Calculated properties

With r²SCAN+rVV10, we obtain for a surface Mo atom (bonded to 10 Mo, and to 2 C of the adsorbate; level with the adsorbate-free surface's top heavy atom) beside intact adsorbed hexafluorobutadiene on clean Mo(110) (coverage = 0.89/nm2) (remark: at best metastable, as a reacted form is lower) a shortest bond length Mo-Mo of 2.66 Å, a longest bond length Mo-Mo of 3.18 Å, a shortest bond length Mo-C (to the adsorbate) of 2.13 Å and a longest bond length Mo-C (to the adsorbate) of 2.31 Å.